Calculated properties

We ran HSE06 on Rh2O3(II)-type indium sesquioxide and found that its net spin moment is 0.00 μB/atom.